Calculated properties

Y2Ge (P-3m1, no. 164) by r²SCAN → cell volume per atom 31.7 Å3/atom